Simulation summary

TM predicts that Sr4Zr3O10 (strontium zirconium oxide) [I4/mmm] (remark: doubtful: it includes the strain energy of another functional's geometry) has a ΔHf of -3.32 eV/atom. RPA@PBEsol predicts that intermetallic Cr2FeNi3 [P4/mmm] (remark: doubtful: it includes the strain energy of another functional's geometry) has a ΔHf of 0.03 eV/atom. r2SCAN+rVV10 predicts that Hf2PdSi2 [C2/m] (remark: doubtful: it includes the strain energy of another functional's geometry) has a ΔHf of -0.91 eV/atom. GGA-PBEsol predicts that CrAs2 [Pnn2] has a ΔHf of -0.14 eV/atom. HSE predicts that Cd4HgSeTe4 [I4mm] has a ΔHf of -0.35 eV/atom. r²SCAN predicts that intermetallic Li4Zn3 [R-3m] (initial structure: C2/m) has a ΔHf of -0.18 eV/atom. MACE-MPA-0 (machine-learned potential) gives Mg4HfTiO8 (magnesium hafnium titanium oxide) [P-1] a ΔHf of -3.03 eV/atom. GGA-PBEsol gives SrGaF5 [Immm] a ΔHf of -3.18 eV/atom. r²SCAN gives intermetallic Mo2Co2Al [Immm] a ΔHf of 0.12 eV/atom. GGA-PBEsol gives intermetallic CeCoAl4 [Cmcm] a ΔHf of -0.48 eV/atom. PET-OMat-S (machine-learned potential) gives plutonium diselenide [P4/nmm] a ΔHf of -1.35 eV/atom. AM05 predicts that intermetallic La2Pd2Cd [P4/mbm] (remark: doubtful: it includes the strain energy of another functional's geometry) has a ΔHf of -0.70 eV/atom. PET-OMAD-S (machine-learned potential) gives PbZn4S3Se2 [C2/m] a ΔHf of -0.48 eV/atom. GGA-PBEsol gives intermetallic IrNi3Ti6Al2 [P3m1] a ΔHf of -0.37 eV/atom. PET-OMat-S (machine-learned potential) gives Cr2TaNbC4 (chromium tantalum niobium carbide) [R3m] (R3m configuration, 30% heteroatomic pairs) a ΔHf of -0.17 eV/atom. r²SCAN predicts that LaMn2Si2N [Cmmm] (remark: doubtful: it includes the strain energy of another functional's geometry) has a ΔHf of -0.65 eV/atom. SevenNet-l3i5 (machine-learned potential) predicts that intermetallic Mn3Pt2PdNi6 [Pmm2] has a ΔHf of -0.17 eV/atom. r²SCAN gives LuRhIn5 [P4/mmm] a ΔHf of -0.47 eV/atom. SCAN gives BeCd5S4Te2 [P3m1] (remark: doubtful: it includes the strain energy of another functional's geometry) a ΔHf of -0.68 eV/atom. PET-OMAD-S (machine-learned potential) predicts that Zr4Mo4SiGe3 [Pm] has a ΔHf of -0.69 eV/atom. AM05 predicts that intermetallic Ru2Pt7 [P-31m] has a ΔHf of 0.02 eV/atom. r²SCAN gives Si2GeC3 [Cm] (Cm configuration, 50% heteroatomic pairs) a ΔHf of -0.13 eV/atom. r²SCAN predicts that intermetallic Pd4AgGa [Cmmm] has a ΔHf of -0.30 eV/atom. r²SCAN gives RbPbTe2 (rubidium lead telluride) [I4/mcm] a ΔHf of -0.70 eV/atom. AM05 predicts that In2Al3P3S3 [Pmm2] (remark: doubtful: it includes the strain energy of another functional's geometry) has a ΔHf of -0.55 eV/atom. r²SCAN gives NaUO4 (sodium uranium oxide) [R-3m] a ΔHf of -2.60 eV/atom. r²SCAN gives MoPtB2 [Pnma] a ΔHf of -0.27 eV/atom. SevenNet-l3i5 (machine-learned potential) predicts that Ag2CuTiSe4 (silver copper titanium selenide) [I-4] has a ΔHf of -0.45 eV/atom. r2SCAN+D3(BJ) predicts that Mg3Cu3P4 (magnesium copper phosphide) [P-43m] (remark: doubtful: it includes the strain energy of another functional's geometry) has a ΔHf of -0.25 eV/atom. SG4 predicts that intermetallic Ag7Al [Fm-3m] has a ΔHf of -0.05 eV/atom. r²SCAN predicts that TaGaF3 (tantalum gallium fluoride) [Pm-3m] (remark: doubtful: a missing or small moment may come from starting with too little spin, or none) has a ΔHf of -1.55 eV/atom. SevenNet-l3i5 (machine-learned potential) predicts that IrTl2BiO8 (iridium thallium bismuth oxide) [Cmmm] has a ΔHf of -0.69 eV/atom.